{"formula": "CrAsTe", "sg": "P2₁3, cubic", "xc": "PBEsol", "average volume per atom [Å^3/atom]": 20.6}
{"formula": "Ca₄Pd₂N", "sg": "I4/mmm, tetragonal", "case": "H_{N} center, 1 in 5", "xc": "HSE12s", "D(E) averaged from about 0.4 eV below to about 0.4 eV above E_F [states/eV per atom]": 0.393}
{"formula": "Au₃Cu₃Ga", "sg": "P6₃/m, hexagonal", "case": "(0001) face, 9.0 Å film", "xc": "r2SCAN", "nearest-neighbor distance averaged over all atoms [Å]": 2.599, "z_max − z_min of the slab's atomic positions [Å]": 6.989, "smallest interatomic separation [Å]": 2.554}
{"formula": "YPt2Ge", "sg": "P63/mmc", "case": "neutral Ge-on-Y antisite, 32-atom cell, from the pure elements", "xc": "r2SCAN", "defect formation enthalpy ΔH_f [eV]": 3.66}
{"formula": "CaCu3S3", "sg": "R-3", "case": "Sc substituting for Ca, 1 in 8", "xc": "HSE06", "substitution energy E_sub [eV]": -1.00}
{"formula": "SrRhZn", "sg": "P4/nmm", "xc": "PBEsol", "average volume per atom [Å^3/atom]": 22.9}
{"formula": "Cr₂NiB₂", "sg": "Immm, orthorhombic", "case": "Pt_{Ni} center, 1 in 7", "xc": "PBEsol", "substitution energy E_sub [eV]": 1.27}
{"formula": "La₅P₄S", "sg": "I4/mmm, tetragonal", "case": "(100) face, 8.4 Å film", "xc": "r2SCAN-L", "work function [eV]": 2.54}
{"formula": "orthorhombic perovskite zinc metagermanate", "case": "Sn_{Zn} center, 1 in 8", "xc": "DD-r2SCANH", "calculated maximum gap around the Fermi energy [eV]": 2.710, "calculated ε(lowest unoccupied) − ε(highest occupied) [eV]": 1.831}
{"formula": "Ga₂AlAsSb₂", "sg": "Cm, monoclinic", "case": "Ge_{Al} center, 1 in 6", "xc": "r2SCAN", "remark": "doubtful", "substitution energy E_sub [eV]": 1.34}
{"formula": "TiZrCoSi₂", "sg": "F222, orthorhombic", "xc": "PBEsol+DMFT", "largest lasting magnetic moment of any d shell in the paramagnetic regime [μ_B]": 0.423, "largest instantaneous d-shell magnetic moment [μ_B]": 1.649, "quasi-particle mass in units of the bare band mass": 1.376}
{"formula": "UBC", "sg": "Cmcm", "case": "(100) surface, 9.0 Å film", "xc": "r2SCAN+SOC", "work function [eV]": 3.47}
{"formula": "KMg₂Cd₂As₃", "sg": "R3̄m, rhombohedral", "case": "(112̄0) face, 11.0 Å film", "xc": "HSE06", "electron affinity (EA) [eV]": 3.45}
{"formula": "Sb2Te3", "case": "Cl substituting for Te (3-fold site) in a sheet, 1 in 36", "xc": "r2SCAN", "remark": "doubtful", "work function [eV]": 4.27}
{"formula": "AuCu₅", "case": "(101̄0)-oriented film, about 12 Å thick ({11-20} on the underlying hexagonal axes)", "xc": "PBEsol", "calculated electronic band gap [eV]": 0.00}
{"formula": "rubidium hexafluororuthenate(V)", "sg": "R3̄m, rhombohedral", "case": "(112̄0) face, 7.8 Å film", "xc": "HSE06", "E_surf [J m⁻²]": 0.07}